When tetragonal BaAl2ZrO6 (P4/mmm) is calculated with PBE, the electron effective mass m* is 0.63 m_0. When beta-GeBr4 (at 1 GPa) is calculated with revTPSS (remark: doubtful), the electron effective mass m* is 0.82 m_0. When tetragonal In3P2Sb (I-4m2) is calculated with MS2 (remark: doubtful: the gap is so narrow that the bands may be inverted), the electron effective mass m* is 0.03 m_0. We ran GFN1-xTB (tight binding) on WMo3S3Se5 (P3m1) (remark: doubtful: it relaxed to a cell whose proportions differ from the given one's by over 8%) and found that its electron effective mass m* is 0.92 m_0. We ran revPBE on trigonal Cu2InScO4 (P-3m1) and found that its electron effective mass m* is 0.48 m_0. We ran LAK on orthorhombic ordered KCl0.75Br0.25 (Pmmm) (+2.4% (010) biaxial strain, out-of-plane dimension fixed) and found that its electron effective mass m* is 0.39 m_0. We ran LDA on tetragonal TeCl2 (P42/mnm) and found that its electron effective mass m* is 0.57 m_0. We ran PBE on Ga3AlN4 (Amm2) and found that its electron effective mass m* is 0.21 m_0. When cubic BaZrO3 (+2.25% uniaxial deformation along [001]) is calculated with PBEsol, the electron effective mass m* is 0.48 m_0. We ran PBE on HfZrO4 (Cmmm) (+1.5% biaxial strain in the (001) plane) (remark: doubtful) and found that its electron effective mass m* is 0.83 m_0. When cubic Ba2TiMnO6 (Fm-3m) is calculated with PBEsol (remark: not the ground state; doubtful), the electron effective mass m* is 0.58 m_0. When orthorhombic Cs4HFBr2 (Cmmm) (biaxially strained by -2.4% in the (010) plane) is calculated with PBE, the electron effective mass m* is 0.75 m_0. When rhombohedral InGaO3 (R-3) is calculated with PBE, the electron effective mass m* is 0.17 m_0. When GeSi2O6 (C2) is calculated with PBEsol, the electron effective mass m* is 0.52 m_0. When monoclinic CdHgZn2S4 (Cm) (-3.6% (010) biaxial strain, out-of-plane dimension fixed) is calculated with r2SCAN, the electron effective mass m* is 0.17 m_0. When tetragonal BaPbHf2O6 (P4/mmm) (+5.4% [100]/[001] shear strain) is calculated with r2SCAN (remark: doubtful), the electron effective mass m* is 0.84 m_0. When InScO3 (P3m1) is calculated with r2SCAN, the electron effective mass m* is 0.37 m_0. When monoclinic SnGeSi4N8 (Pm) is calculated with GFN1-xTB (tight binding), the electron effective mass m* is 1.48 m_0. We ran LDA on monoclinic In2ScAlN4 (Pm) (using the In2GaAlN4 cell parameters) and found that its electron effective mass m* is 0.21 m_0. When Pd3P2S8 (P-3m1) (+1.5% uniaxial strain along [1-100]) is calculated with PBE+D3(BJ), the electron effective mass m* is 1.10 m_0. When cubic BaSrTi2O6 (Fm-3m) (biaxially strained by +2.4% in the (001) plane) is calculated with r2SCAN, the electron effective mass m* is 0.66 m_0. We ran r2SCAN on GePS3 (Pc) and found that its electron effective mass m* is 0.68 m_0. When orthorhombic HfGeO4 (Cmmm) is calculated with PW91, the electron effective mass m* is 0.34 m_0. We ran PBE on Li2TaNbO6 (P4/m) and found that its electron effective mass m* is 0.46 m_0. When monoclinic LiNbO3 (C2/m) (-0.8% uniaxial deformation along [100]) is calculated with PBEsol, the electron effective mass m* is 1.33 m_0. We ran PBE on monoclinic NbSbO5 (Cc) and found that its electron effective mass m* is 0.78 m_0. When Ga5AlN6 (Cm) (+1.2% biaxial strain in the (001) plane) is calculated with PBE, the electron effective mass m* is 0.18 m_0. When monoclinic ordered Ge0.25Si0.75O2 (C2/m) is calculated with PBE+D3, the electron effective mass m* is 0.45 m_0. We ran PBEsol on tetragonal SnO2 (P42/nmc) and found that its electron effective mass m* is 0.13 m_0. Experiment gives SnO2 (P42/mnm) an electron mass of 0.3 m_e (density-of-states). We ran PBE+D3(BJ) on AlB2N3 (P63/mmc) (at 6 GPa) and found that its electron effective mass m* is 0.47 m_0. We ran GFN1-xTB (tight binding) on monoclinic W2Mo2S5Se3 (Pm) (-2.4% uniaxial deformation along [100]) and found that its electron effective mass m* is 1.00 m_0. We ran PBEsol on rhombohedral InBPSb (R3m) and found that its electron effective mass m* is 0.31 m_0.